Computed values

We ran HSE06@PBE on ZnAl2O4 spinel [Fd-3m] and found that its calculated band gap is 5.99 eV.

We ran DFT-PBEsol on MgInGaO4 [Imma] and found that its lowest optical phonon at the zone centre (negative if imaginary) is 93.09 cm⁻¹, its mean electronic relative permittivity is 3.876 and its long-wavelength refractive index (mean over directions) is 1.969.

When ordered CoGe0.4Si0.6 [C2/m] (-0.75% isotropic strain within the (001) plane) is calculated with DFT-PBEsol, the longest distance from Ge to its first shell of neighbours is 2.720 Å and the strain normal to the (001) plane is 1.061 %.

We ran DFT-PBE on PdAu6AgIn2 intermetallic [P3m1] (at 2 GPa) (remark: doubtful) and found that its density of states within about 0.2 eV of the Fermi level is 0.337 states/eV per atom.

When Fe3Co2Ni7 [Pmmm] is calculated with DFT-PBEsol, the magnetic moment is 1.34 μB per atom.

When In2BiSbTe4 [C2/m] is calculated with DFT-PBEsol, the volume is 31.4 Å³ per atom.

We ran DFT-PBEsol on the manganese iridium phosphide Mn3IrP [P-4m2] and found that its density of states within about 0.4 eV of the Fermi level is 0.965 states/eV per atom and its largest spin moment on one atom is 2.799 μB.

We ran GLLB-SC on a 2D sheet of tungsten molybdenum sulfide W2MoS6 and found that its hole mass (harmonic mean over directions) is 0.452 m_e.

When cubic perovskite caesium cadmium fluoride is calculated with SCAN, the volume is 17.9 Å³ per atom.

We ran DFT-PBEsol on a sheet of ZrSnSe3Te (+1.5% biaxial strain in its plane) and found that its lowest optical phonon at the zone centre (negative if imaginary) is 46.60 cm⁻¹.

When BiSbTe3 [Cm] is calculated with DFT (LDA) (remark: doubtful), the density of states within about 0.2 eV of the Fermi level is 0.054 states/eV per atom.

When PdNi3 intermetallic [Pmmm] is calculated with EAM (force field), the volume is 12.0 Å³ per atom.

When Ta3NbO10 [Pm] is calculated with HSE06@PBE, the calculated band gap is 3.65 eV.

When Au2AgBi intermetallic [P-6m2] is calculated with DFT-PBEsol, the volume is 22.4 Å³ per atom.

When the bismuth lead tantalum oxide BiPb2TaO6 [Fm-3m] is calculated with DFT-PBEsol, the calculated band gap is 0.46 eV.

We ran MACE-MPA-0 (machine-learned potential) on the titanium tantalum oxide Ti3TaO8 [P2/m] (remark: without LO-TO splitting) and found that its highest zone-center phonon is 683 cm⁻¹.